Calculated properties

Calculations on [Ni(C6H15NO3)(H2O)2]2+ (solvent: water) (octahedral, triplet, ligand bound by 3 alcohol OH and 1 amine N, protonated at coordinated alcohol O ×3; ligand, in any protonation state: triethanolamine) with ωB97M-V/SMD//B3LYP-D4 with no outer waters yield a net atomic charge of nickel from intrinsic atomic orbitals of 1.36 e, an intrinsic atomic orbital charge on the triethanolamine ligand of 0.45 e, a ⟨q_IAO⟩ of the H₂O ligands of 0.10 e, an IAO charge on the most positive H of 0.437 e and an integrated spin density on Ni of 1.75.

Calculations on N trapped at a vacancy in Mo [Im-3m] (vacancies in equilibrium, under 1 bar each of NH3 and H2, if no compound forms) with r2SCAN+rVV10 on rescaled r2SCAN geometries (remark: not checked against measurements) yield a log10 of the equilibrium concentration of dissolved N in atoms per host atom at 100 °C of -29.2, a log10 of the equilibrium concentration of dissolved N in atoms per host atom at 400 °C of -15.3 and a log10 of the equilibrium concentration of dissolved N in atoms per host atom at 800 °C of -8.6.

With ωB97M-V//ωB97X-D3(BJ), we obtain for gaseous GaI3 (name: gallium triiodide) (remark: not checked against measurements; probably a little low, as the bonds to iodine come out too short) an electron affinity (vertical) of 0.92 eV and a first VDE of the corresponding monoanion of 3.07 eV.

Calculations on the transition state in the aqueous cleavage of the Si-Si bond of SiH2(SiH3)-SiH3 (a cluster model of silicon) by HF (no further explicit waters, etchant at 1 mol/L, direct path with no adduct; at this point: Si-F forms, Si-Si breaks and H transfer) with B3LYP-D4/C-PCM yield an internuclear distance of the scissile Si–Si bond to the leaving group of 2.625 angstrom, an unsigned wavenumber of the imaginary mode of 956 cm-1, a forming Si–F bond distance of 2.448 angstrom and an entering group–reaction centre–leaving group angle of 74 degrees.

Calculations on N-substituted 4H-SiC (P63mc, 2.08% of Si atoms replaced, dopant density 1.0×10²¹ cm⁻³) (periodic array of neutral dopants, site beside 4 C (hexagonal), at the undoped r2SCAN lattice, site symmetry 3m, no spin-orbit coupling) with TASK on r2SCAN geometries (remark: not checked against measurements; another form is close in energy, and other methods may prefer it) yield a total magnetization per dopant atom of 1 Bohr magnetons, a local spin moment m_N of 0.26 Bohr magnetons and a local magnetic moment on the neighbors of N of 0.28 Bohr magnetons.

Calculations on aqueous acid attack by H3O⁺ on cluster-modeled GaAs (Ga(OH)2(H2O)-AsH2) with hydrolytic Ga-As bond rupture (2 further explicit waters, etchant at 1 mol/L, hydrolysis) with ωB97M-V/SMD//B3LYP-D4 (remark: this method missed its lab check; includes the metal's uptake of water; the metal may hold too few waters) yield an electronic energy change on forming the reactant complex from the isolated reactants of -89.7 kJ/mol, an electronic energy of the first transition state relative to the separated reactants (3 H transfers) of -6.2 kJ/mol, an electronic energy of the intermediate relative to the separated reactants (with the bond whole and no new group other than water on the metal) of -48.9 kJ/mol, an electronic energy of TS2 (Ga-As bond cleavage) relative to the separated reactants of -52.2 kJ/mol and a relative electronic energy of the product complex (separated reactants set to zero) of -54.2 kJ/mol.

With r2SCAN-D4//ωB97X-D3(BJ), we obtain for the gas-phase ion-pair formation e⁻ + SiCl2(OMe2) → SiCl(OMe2)⁺ + Cl⁻ + e⁻ (remark: not checked against measurements) a minimum energy thermochemically required for the reaction at 0 K of 6.79 eV.

Calculations on wurtzite AlN with 4.17% Be on the cation sublattice and 4.17% O on the anion sublattice (stress-free, one quasi-random Al46Be2N46O2 cell) with r2SCAN+rVV10 yield an ε11^S (static, ⊥ c) of 7.80 and an ε33^S (static) of 9.11.

Calculations on the reaction C4H9S* + H* → BuSH at a full inhibitor layer of butanethiol (bound by BuSH + OH* → C4H9S* + H2O; 2.7 per nm²) on amorphous TiO2 with 4.1 OH per 100 Å² of surface (1.46 nm² cell) with transition-state theory on ωB97M-V//r2SCAN+rVV10 (remark: r2SCAN+rVV10 missed its lab check on layers' densities and losses; a higher saddle may lie on the way; one patch of a glass that a learned potential made; the reference surface relaxed to a lower form) yield an Arrhenius activation energy of the forward reaction at 250 °C of 0.96 eV, a log10 of the forward rate constant in s⁻¹ at 250 °C of 3.5 and a log10 of the rate constant of the reverse reaction in s⁻¹ at 250 °C of 0.0.

With B2GP-PLYP-D3(BJ)//ωB97X-D3(BJ), we obtain for the gas-phase ion-pair formation e⁻ + MoMe(CO) → MoMe⁻ + CO⁺ + e⁻ (remark: not checked against measurements; spin-contaminated) a minimum energy thermochemically required for the reaction at 0 K of 14.56 eV.

Calculations on H interstitial in low-density amorphous InGaZnO4 (5.53 g/cm³) (168-atom sample no. 8, Fermi level at the conduction band minimum, against ½H2) with DD-PBE0 (remark: a learned potential made the glass; not checked against measurements) yield a min. E_f over sites (charge state +1) of -0.61 eV and a minimum formation energy across sites in the -1 charge state, excluding non-hydride configurations at -1 of -0.06 eV.

Calculations on adsorbed BHF on Ir(111) with r2SCAN+rVV10//rev-vdW-DF2 (remark: the same calculation in rev-vdW-DF2 missed its lab check) yield an E_f [BH3(g)/HF(g)/H2(g) reference] of -2.60 eV.

Calculations on layered hexagonal (held flat) GaN with Sc on 50% of the cation sites (clamped to the wurtzite phase's (0001) plane at -2% biaxial strain, one quasi-random Ga24Sc24N48 cell) with DFT (PBEsol) (remark: not checked against measurements) yield a ΔE vs. wurtzite film of 275.3 meV per formula unit.

With rev-vdW-DF2, we obtain for cyclo[C(CH2CH3)(SiH3)CHCHCHCH]* → cyclo[C(CH2CH3)(SiH2)CHCHCHCH]* + H* on Si-terminated IrSi(011) (b < a < c) (remark: not checked against measurements) a surface reaction energy ΔE, each adsorbate in its own cell of -1.47 eV.

Calculations on the dissociation step Al(CH3CH(CH2)CH3)2I(ad) → Al(CH3CH(CH2)CH3)2(ad) + I(ad) on the Al/Sc-terminated Al3Sc(111) slab with rev-vdW-DF2 (remark: this method missed its lab check) yield an ETS − E(gas-phase reactant) of -2.05 eV.

Calculations on a vacancy of Ge in diamond-cubic Ge [Fd-3m] (at the measured lattice, charge -2, spin 1, about C3v symmetry, nucleus: Ge with 4 Ge at 2.45 to 2.46 Å, 4.27 Å from the atom with the most spin, mean of 3 alike) with hybrid DFT (HSE06) (remark: the ground state is unsure; probably depends on the cell's size; sensitive to the k-mesh; the isotropic part lacks core polarization) yield an a_iso(⁷³Ge) of -2.72 MHz and a ⁷³Ge axial hyperfine parameter b (defined by A∥ = a + 2b) of -0.72 MHz.

Calculations on R3m-phase InGaZnO4 doped on the Ga site at Ge/(Ge + Ga) = 25 at.% (3.1×10²¹ Ge atoms/cm³) (crystal with Ga and Zn in separate layers, periodic array of neutral dopants, at the undoped r2SCAN lattice, no spin-orbit coupling) with LAK on r2SCAN geometries (remark: the same calculation in HSE06 missed its lab check) yield a calculated doping-induced change in the separation of the host-like conduction and valence band edges of -0.149 eV.

Calculations on the Ga_Si–Zn_Si pair in diamond cubic Si [No. 227] (charge 0, spin 1/2, about Cs symmetry, nucleus: Si with 4 Si at 2.36 to 2.37 Å, 3.82 Å from the atom with the most spin, mean of 2 alike) with r2SCAN on HSE06 geometries (remark: probably depends on the cell's size) yield a spin density integrated over the atom's Voronoi cell of 0.017 electrons.

With r2SCAN+rVV10, we obtain for isolated Cu atom on a suspended pristine GaS monolayer (where it lands) a Bader effective charge of Cu, positive for electron loss of 0.36 e, a Hirshfeld spin population of Cu, N↑ − N↓ of 0.28 Bohr magnetons, a total magnetic moment of 1 Bohr magnetons and a minimum Cu–S separation of 2.37 angstrom.

With r2SCAN + Boltzmann transport with a constant relaxation time, we obtain for YCo2B2 [No. 139] (r2SCAN structure) (remark: this method missed its lab check on Hall coefficients for a constant mean free path) an ordinary RH (B ∥ a, B → 0, 295 K) of 2.01 ×10⁻¹⁰ m³/C, an ordinary Hall resistivity per unit field ρH/B at 295 K for weak B along c (negative for electron-like conduction) of 2.42 ×10⁻¹⁰ m³/C and an orientationally averaged weak-field ordinary Hall coefficient at 295 K of 2.15 ×10⁻¹⁰ m³/C.

Calculations on the O_N–V_Ga pair in wurtzite GaN [No. 186] (in its lowest form at each charge) with hybrid DFT (HSE06) (remark: the spin is unsure; not checked against measurements) yield a (0/-1) charge transition level above the VBM at -1.5% hydrostatic volume change of 1.443 eV, a (0/-1) charge transition level above the VBM at +1.5% hydrostatic volume change of 1.455 eV, a (0/-1) charge transition level above the VBM at -2% biaxial strain in the (001) plane of 1.348 eV, a (0/-1) charge transition level above the VBM at +2% biaxial strain in the (001) plane of 1.382 eV, a CTL (0/-1) from the valence band edge at -1% strain, [100] uniaxial loading, most favourable orientation of 1.394 eV and a CTL (0/-1) from the valence band edge at +1% strain, [100] uniaxial loading, most favourable orientation of 1.420 eV.

With harmonic transition-state theory on optB88-vdW//rev-vdW-DF2, we obtain for the elementary step CHCHCHO* + * → CHCHCH* + O* on Cu(111) (remark: the same calculation in rev-vdW-DF2 missed its lab check on barriers) a log10 of the forward rate constant in s⁻¹ at 200 °C of -3.7, a log10 of the forward rate constant in s⁻¹ at 300 °C of -0.9, a log10 of the forward rate constant in s⁻¹ at 400 °C of 1.1 and a log10 of the backward rate constant in site⁻¹ s⁻¹ at 300 °C and unit coverages of 5.8.

Calculations on gaseous Si2H5 (name: disilanyl radical) with ωB97X-D3(BJ) yield a q_Hirshfeld(central Si) of 0.13 e, a Hirshfeld charge per terminal H on the central Si atom of -0.06 e, a total charge of the silyl moiety in the Hirshfeld scheme of 0.00 e, a Hirshfeld spin population on the central Si atom of 0.81, a Hirshfeld spin population of each monatomic H ligand on the central Si of 0.04 and a silyl Hirshfeld spin population of 0.12.

With HSE06 on r2SCAN+rVV10 geometries, we obtain for Nb-substituted 2H-MoS2 (P63/mmc, 12.5% of the Mo sublattice, 2.3×10²¹ dopants/cm³) (bulk layered crystal, periodic array of neutral dopants, at the undoped r2SCAN+rVV10 lattice, no spin-orbit coupling) (remark: this method missed its lab check) a rigid-band optical mass of the undoped host at the same hole density of 0.880 m0 and an unscreened plasma energy of the undoped host in the rigid-band approximation at the same hole concentration of 1.90 eV.